{"compound": "Ta2O5 (amorphous)", "system": "reaction Ta-O + HCl → Ta-Cl + H-O of one molecule with one Ta-O bond, pre-reaction complex at one 1.89 Å bond chosen for a low-energy transition state, attacked Ta bonded to 5 O, leaving O bonded to 2 Ta, Ta–O–Ta angle 160°", "method": "r2SCAN+rVV10", "remark": "a learned potential made the glass", "Bader charge of the attacked Ta [e]": 2.93, "Bader charge of the leaving O [e]": -1.16, "Bader charge of the molecule's Cl [e]": -0.39, "Bader charge of the transferred H [e]": 0.38}